Computed values

crystal	symmetry	method	result
Cr3Na3Se8U	R-3m, #166	r²SCAN	mean Bader charge (Na) 0.86 e; mean Bader charge (Cr) 1.27 e; mean Bader charge (U) 1.94 e; mean Bader charge (Se) -1.04 e
AlFeOsTa	F-43m, #216	r²SCAN	cohesive energy with spin-orbit coupling 6.34 eV/atom